Computed values

monoclinic CaZnAs (C2/m), (110) slab, 11.6 Å thick layer / SG4 / ionization potential: 3.02 eV
CuNb2Se6, S substituting for Se (site 2 of 3) in a sheet, 1 in 18 / DFT-r2SCAN / lattice constant a: 3.404 Å / lattice constant b: 18.70 Å / height between the outermost atoms: 3.855 Å / mean distance from the doped site to its 3 nearest neighbours: 2.405 Å / change in area per atom: -0.410 %
CaTl2I4 (C2/m), (100) surface, 6.5 Å film / DFT-r2SCAN (remark: doubtful: it includes the strain energy of another functional's geometry) / surface energy: 0.08 J/m²
monoclinic CoAgAl5 (Cm) / SOGGA11 / density of states within about 0.4 eV of the Fermi level: 0.455 states/eV per atom / spin polarisation near the Fermi level: -10.13 % / largest spin moment on one atom: 0.481 μB
orthorhombic BaHgSnS4 (Ama2), Cs atom occupying a Ba lattice site, 1-in-4 replacement / rev-vdW-DF2 (remark: doubtful: it includes the strain energy of another functional's geometry) / substitution energy: 3.64 eV
monoclinic AuO (P21/c), (110) slab, 14.0 Å thick layer / r²SCAN+D3(BJ) / surface energy: 1.37 J/m²
monoclinic ordered Rb2Cd0.5Zn0.5Sn (C2/m), In atom occupying a Zn lattice site, 1-in-4 replacement / SCAN+rVV10 (remark: doubtful: it includes the strain energy of another functional's geometry) / substitution energy: -0.12 eV
tetragonal V5MoFe2 (I4/mmm), W atom occupying a Mo lattice site, 1-in-4 replacement / HISS / density of states within about 0.4 eV of the Fermi level: 0.388 states/eV per atom
rhombohedral Sc4RhPd2Au (R-3m), (10-10) slab, 6.7 Å thick layer / DFT-PBEsol / work function: 3.47 eV
triclinic Pd13Sn2 (P-1) / HSE03 / density of states within about 0.4 eV of the Fermi level: 0.718 states/eV per atom
Pt4InP (P4/mmm), neutral P vacancy, 24-atom cell / TM / density of states within about 0.4 eV of the Fermi level: 0.433 states/eV per atom
orthorhombic TiNbPd14 (Cmmm) / N12 / energy of mixing from TiPd7 and NbPd7 in the I4/mmm structure: -3.942 meV/atom
scheelite-type yttrium orthovanadate, (101) slab, 4.6 Å thick layer / N12 (remark: doubtful: it includes the strain energy of another functional's geometry) / surface energy: 0.57 J/m²
monoclinic CaMg3Mo4O16 (C2) / DFT-PBEsol / energy of mixing from MgMoO4 and CaMoO4 in the P2/c structure: 19.78 meV/atom
tetragonal ordered GaP0.8As0.2 (I-4m2), (100) slab, 5.8 Å thick layer / DFT-PBEsol / electron affinity: 5.05 eV
Ca4LaSe5, (001) film, about 15 Å thick ({100} on the underlying cubic axes) / PBEsol+D3(BJ) / density of states within about 0.2 eV of the Fermi level: 0.161 states/eV per atom